the gas-phase abstraction Ni(EtCp)2 + CH3 → Ni(cyclo[C(CHCH3)CHCHCHCH])(EtCp) + CH4; ωB97M-V//ωB97X-D3(BJ) (remark: spin-contaminated); transmission coefficient κ (Eckart tunneling, highest TS, 100 °C) 3.8; transmission coefficient κ (Eckart tunneling, highest TS, 200 °C) 2.2; transmission coefficient κ (Eckart tunneling, highest TS, 300 °C) 1.7; transmission coefficient κ (Eckart tunneling, highest TS, 400 °C) 1.5
gas-phase protolysis NiCp2 + HBr → NiCpBr + CpH; ωB97M-V//ωB97X-D3(BJ); transmission coefficient κ (Eckart tunneling, highest TS, 100 °C) 1; transmission coefficient κ (Eckart tunneling, highest TS, 200 °C) 1; transmission coefficient κ (Eckart tunneling, highest TS, 300 °C) 1; transmission coefficient κ (Eckart tunneling, highest TS, 400 °C) 1
gas-phase ligand-exchange reaction BBr(CH3)2 + Al(CH3)3 → B(CH3)3 + Al(CH3)2Br; ωB97M-V//ωB97X-D3(BJ); transmission coefficient κ (Eckart tunneling, highest TS, 100 °C) 1; transmission coefficient κ (Eckart tunneling, highest TS, 200 °C) 1; transmission coefficient κ (Eckart tunneling, highest TS, 300 °C) 1; transmission coefficient κ (Eckart tunneling, highest TS, 400 °C) 1
protonolysis reaction W(CH3O)Cl5(g) + CH3OH(g) → W(CH3O)2Cl4(g) + HCl(g); ωB97M-V//ωB97X-D3(BJ) (ωB97X-V for some structures); transmission coefficient κ (Eckart tunneling, highest TS, 100 °C) 1; transmission coefficient κ (Eckart tunneling, highest TS, 200 °C) 1; transmission coefficient κ (Eckart tunneling, highest TS, 300 °C) 1; transmission coefficient κ (Eckart tunneling, highest TS, 400 °C) 1
protonolysis reaction TiCl3F(g) + HCl(g) → TiCl4(g) + HF(g); ωB97M-V//ωB97X-D3(BJ); transmission coefficient κ (Eckart tunneling, highest TS, 100 °C) 1.2; transmission coefficient κ (Eckart tunneling, highest TS, 200 °C) 1.1; transmission coefficient κ (Eckart tunneling, highest TS, 300 °C) 1.1; transmission coefficient κ (Eckart tunneling, highest TS, 400 °C) 1.1
the gas-phase oxidative addition NbCp(CO)3 + SiH2Cl2 → Nb(SiH2Cl)CpCl(CO)3; ωB97M-V//ωB97X-D3(BJ); transmission coefficient κ (Eckart tunneling, highest TS, 100 °C) 1; transmission coefficient κ (Eckart tunneling, highest TS, 200 °C) 1; transmission coefficient κ (Eckart tunneling, highest TS, 300 °C) 1; transmission coefficient κ (Eckart tunneling, highest TS, 400 °C) 1
SiF4 + GeH3 → SiF3 + GeH3F (abstraction, gas phase); ωB97M-V//ωB97X-D3(BJ); transmission coefficient κ (Eckart tunneling, highest TS, 100 °C) 1; transmission coefficient κ (Eckart tunneling, highest TS, 200 °C) 1; transmission coefficient κ (Eckart tunneling, highest TS, 300 °C) 1; transmission coefficient κ (Eckart tunneling, highest TS, 400 °C) 1
protonolysis reaction Ti(CH3)Cl3(g) + CH3OH(g) → Ti(CH3O)(CH3)Cl2(g) + HCl(g); ωB97M-V//ωB97X-D3(BJ); transmission coefficient κ (Eckart tunneling, highest TS, 100 °C) 1.3; transmission coefficient κ (Eckart tunneling, highest TS, 200 °C) 1.2; transmission coefficient κ (Eckart tunneling, highest TS, 300 °C) 1.1; transmission coefficient κ (Eckart tunneling, highest TS, 400 °C) 1.1
protonolysis reaction SiHFI2(g) + HF(g) → SiF2I2(g) + H2(g); ωB97M-V//ωB97X-D3(BJ); transmission coefficient κ (Eckart tunneling, highest TS, 100 °C) 2.4; transmission coefficient κ (Eckart tunneling, highest TS, 200 °C) 1.7; transmission coefficient κ (Eckart tunneling, highest TS, 300 °C) 1.4; transmission coefficient κ (Eckart tunneling, highest TS, 400 °C) 1.3
gas-phase ligand-exchange reaction W(CH3)3Br2 + Al(CH3)3 → W(CH3)4Br + Al(CH3)2Br; ωB97M-V//ωB97X-D3(BJ); transmission coefficient κ (Eckart tunneling, highest TS, 100 °C) 1; transmission coefficient κ (Eckart tunneling, highest TS, 200 °C) 1; transmission coefficient κ (Eckart tunneling, highest TS, 300 °C) 1; transmission coefficient κ (Eckart tunneling, highest TS, 400 °C) 1
the gas-phase abstraction B(CH3)3 + Cl → B(CH2)(CH3)2 + HCl; ωB97M-V//ωB97X-D3(BJ); transmission coefficient κ (Eckart tunneling, highest TS, 100 °C) 1; transmission coefficient κ (Eckart tunneling, highest TS, 200 °C) 1; transmission coefficient κ (Eckart tunneling, highest TS, 300 °C) 1; transmission coefficient κ (Eckart tunneling, highest TS, 400 °C) 1
gas-phase reaction Ru(cymene)(chd) + CH3 → Ru(cyclo[C(C(CH3)2)CHCHC(CH3)CHCH])(chd) + CH4, chd: 1,3-cyclohexadiene, cymene: p-cymene; ωB97M-V//ωB97X-D3(BJ); transmission coefficient κ (Eckart tunneling, highest TS, 100 °C) 5.6; transmission coefficient κ (Eckart tunneling, highest TS, 200 °C) 2.8; transmission coefficient κ (Eckart tunneling, highest TS, 300 °C) 2; transmission coefficient κ (Eckart tunneling, highest TS, 400 °C) 1.7
gas-phase ligand-exchange reaction Si(OCH3)4 + SiH3N(CH3)2 → Si(N(CH3)2)(OCH3)3 + SiH3OCH3; ωB97M-V//ωB97X-D3(BJ); transmission coefficient κ (Eckart tunneling, highest TS, 100 °C) 1; transmission coefficient κ (Eckart tunneling, highest TS, 200 °C) 1; transmission coefficient κ (Eckart tunneling, highest TS, 300 °C) 1; transmission coefficient κ (Eckart tunneling, highest TS, 400 °C) 1
protonolysis reaction WOF2I2(g) + HI(g) → WOFI3(g) + HF(g); ωB97M-V//ωB97X-D3(BJ); transmission coefficient κ (Eckart tunneling, highest TS, 100 °C) 1.4; transmission coefficient κ (Eckart tunneling, highest TS, 200 °C) 1.2; transmission coefficient κ (Eckart tunneling, highest TS, 300 °C) 1.1; transmission coefficient κ (Eckart tunneling, highest TS, 400 °C) 1.1
gas-phase addition of CH3OH to VOCl3 to form V(CH3O)(OH)Cl3; ωB97M-V//ωB97X-D3(BJ); transmission coefficient κ (Eckart tunneling, highest TS, 100 °C) 5.6
the gas-phase protolysis SiCl2(CH3)2 + HCl → SiCl3CH3 + CH4; ωB97M-V//ωB97X-D3(BJ); transmission coefficient κ (Eckart tunneling, highest TS, 100 °C) 1.2; transmission coefficient κ (Eckart tunneling, highest TS, 200 °C) 1.1; transmission coefficient κ (Eckart tunneling, highest TS, 300 °C) 1.1; transmission coefficient κ (Eckart tunneling, highest TS, 400 °C) 1.1